Calculated properties

Y5Pd6In11 [Cmmm] was studied in r²SCAN, where its nearest-neighbour Pd–In distance equals 2.64 Å, its nearest-neighbour Y–Pd distance equals 2.90 Å and its nearest-neighbour Y–In distance equals 3.16 Å.
CuInHfS3 [No. 11] was studied in r²SCAN, where its nearest-neighbour Cu–S distance equals 2.30 Å, its nearest-neighbour Hf–S distance equals 2.49 Å and its nearest-neighbour In–S distance equals 3.19 Å.
Within r²SCAN, Sr2MgPd2Zn [Ibam] is found to have a nearest-neighbour Pd–Zn distance of 2.63 Å, a nearest-neighbour Mg–Pd distance of 2.70 Å and a nearest-neighbour Sr–Pd distance of 3.17 Å.
Within r²SCAN, Pd3Al2 [I4/mmm] is found to have a nearest-neighbour Pd–Al distance of 2.53 Å.
Within r2SCAN+rVV10, SrLaAuTe3 [P21/m] is found to have a nearest-neighbour Au–Te distance of 2.81 Å, a nearest-neighbour La–Te distance of 3.13 Å and a nearest-neighbour Sr–Te distance of 3.33 Å.
Within r2SCAN+rVV10, BaAgTeBr [No. 129] is found to have a nearest-neighbour Ag–Te distance of 2.92 Å and a nearest-neighbour Ba–Br distance of 3.21 Å.
LaCoF7 [No. 14] was studied in r2SCAN+U, where its nearest-neighbour Co–F distance equals 1.78 Å and its nearest-neighbour La–F distance equals 2.31 Å.
La3Hg2 [No. 139] was studied in r²SCAN, where its nearest-neighbour La–Hg distance equals 3.31 Å.
Within r²SCAN, LaCo4Si4 [No. 87] is found to have a nearest-neighbour Co–Si distance of 2.26 Å and a nearest-neighbour La–Si distance of 3.12 Å.
Within r²SCAN, Sc3MgN [No. 11] is found to have a nearest-neighbour Sc–N distance of 2.22 Å, a nearest-neighbour Sc–Sc distance of 3.05 Å and a nearest-neighbour Mg–Mg distance of 3.20 Å.
Within r2SCAN+rVV10, Ba2TiS4 [I4/mmm] is found to have a nearest-neighbour Ti–S distance of 2.37 Å and a nearest-neighbour Ba–S distance of 3.11 Å.
Within r²SCAN, Mg8RuPd2 [Immm] is found to have a nearest-neighbour Mg–Pd distance of 2.73 Å, a nearest-neighbour Mg–Ru distance of 2.78 Å and a nearest-neighbour Mg–Mg distance of 2.82 Å.
Mg2SbH [No. 11] was studied in r²SCAN, where its nearest-neighbour Mg–H distance equals 1.82 Å and its nearest-neighbour Mg–Sb distance equals 2.82 Å.
FeSi-type OsSi was studied in r²SCAN, where its nearest-neighbour Os–Si distance equals 2.37 Å.
Within r²SCAN, ordered Hf0.75Ti0.25C [No. 221] is found to have a nearest-neighbour Hf–C distance of 2.29 Å and a nearest-neighbour Ti–C distance of 2.29 Å.
MgSnTe2 [R-3m] was studied in r2SCAN+rVV10, where its nearest-neighbour Mg–Te distance equals 3.00 Å and its nearest-neighbour Sn–Te distance equals 3.17 Å.
Within r2SCAN+rVV10, AuF3 [P6122] is found to have a nearest-neighbour Au–F distance of 1.90 Å.
BaAu6Sb4 [No. 174] was studied in r²SCAN, where its nearest-neighbour Au–Sb distance equals 2.68 Å and its nearest-neighbour Ba–Au distance equals 3.62 Å.
NiScF6 [No. 148] was studied in r2SCAN+U, where its nearest-neighbour Ni–F distance equals 1.89 Å and its nearest-neighbour Sc–F distance equals 2.02 Å.
C6H14ClNO3Zn [No. 2] was studied in r2SCAN+rVV10, where its nearest-neighbour H–O distance equals 1.02 Å, its nearest-neighbour H–C distance equals 1.09 Å, its nearest-neighbour C–O distance equals 1.42 Å, its nearest-neighbour N–C distance equals 1.47 Å, its nearest-neighbour Zn–O distance equals 2.00 Å and its nearest-neighbour Zn–Cl distance equals 2.25 Å.
Within r²SCAN, TlTaS3 [Pnma] is found to have a nearest-neighbour Ta–S distance of 2.24 Å and a nearest-neighbour Tl–S distance of 3.14 Å.
Within r2SCAN+rVV10, LaPI [No. 12] is found to have a nearest-neighbour P–P distance of 2.19 Å, a nearest-neighbour La–P distance of 2.92 Å and a nearest-neighbour La–I distance of 3.36 Å.
Li2BaMg2Ge2 [No. 166] was studied in r²SCAN, where its nearest-neighbour Li–Ge distance equals 2.66 Å, its nearest-neighbour Mg–Ge distance equals 2.79 Å and its nearest-neighbour Ba–Mg distance equals 3.57 Å.
C10H16N6NiO6 [No. 14] was studied in r2SCAN+rVV10, where its nearest-neighbour Ni–N distance equals 2.01 Å.